Computed values

Task: estimate the r2SCAN meta-GGA result for orthorhombic Ni2Y3Ge3 in Cmcm, orthorhombic.
Answer: phonon-limited resistivity at 300 K 46.0 μΩ cm